Computed values

F4 O2 Rb2 W1 (#11)
functional: HSE06
calculated electronic band gap: 5.81 eV

Cs1 Ga3 Sb4 (#21)
functional: HSE06
calculated electronic band gap: 1.02 eV

Al2 C2 Tb1 (#164)
functional: r2SCAN
remark: 4f levels left out
calculated electronic band gap: 0.00 eV

Au4 Mg3 Ta3 (#123)
functional: r2SCAN
calculated electronic band gap: 0.00 eV

Sc3NbP4 (P63/mmc)
functional: PBEsol
calculated electronic band gap: 0.00 eV

Ga3 In2 N1 O6 (#51)
functional: HSE06
calculated electronic band gap: 2.50 eV

As1 O13 Pb4 Sn2 Ta1 (#7)
functional: HSE06
calculated electronic band gap: 2.40 eV

Ag2 Al2 Mg1 Se5 (#4)
functional: r2SCAN+rVV10
calculated electronic band gap: 2.13 eV

PdAs2 (C2/c)
functional: HSE06
calculated electronic band gap: 0.78 eV

Cl1 H1 Mg1 Mo2 O1 Te4 (#156)
functional: HSE06+D3
calculated electronic band gap: 0.81 eV

Ba6V4SeS15 (Cc)
functional: HSE06
calculated electronic band gap: 2.46 eV

Au3 Dy3 Sb4 (#220)
functional: HSE06
remark: 4f levels left out
calculated electronic band gap: 0.95 eV

Cd1 K2 Sn1 Te4 (#121)
functional: r2SCAN+rVV10
calculated electronic band gap: 0.96 eV

Be1 Cu1 Si3 (#25), treated as non-magnetic
functional: r2SCAN
calculated electronic band gap: 0.00 eV

HgBe5I12 (I222)
functional: DD-RSH-CAM with spin-orbit coupling
calculated electronic band gap: 4.44 eV

Nb5 Pb1 Zr2 (#123)
functional: r2SCAN
calculated electronic band gap: 0.00 eV

O8 Tc3 (#123)
functional: r2SCAN
calculated electronic band gap: 0.00 eV

Si2TeS3 (P2221)
functional: HSE06
calculated electronic band gap: 2.31 eV

Ga1 Ge3 O4 Sc4 (#115)
functional: r2SCAN
calculated electronic band gap: 0.00 eV

LaAgZnTeO6 (P21)
functional: HSE06
calculated electronic band gap: 2.87 eV

In4 S1 Te2 (#18)
functional: HSE06
calculated electronic band gap: 0.77 eV

Na1 O6 Sb1 Te1 (#150)
functional: HSE06
calculated electronic band gap: 3.40 eV

Co1 P1 Ru1 (#129)
functional: r2SCAN
calculated electronic band gap: 0.00 eV

As1 Ga1 S1 Zn1 (#160)
functional: an optimally tuned hybrid with spin-orbit coupling
calculated electronic band gap: 2.03 eV